We ran PBE+D3(BJ) on ordered W0.75Mo0.25S2 (P-6m2, No. 187) (+1.2% strain applied along the [0001] axis) and found that its average volume per atom is 17.6 A^3/atom.

We ran r2SCAN meta-GGA on BiBPAs (R3m, No. 160) and found that its electronic DOS g(EF) is 0.170 states/eV per atom.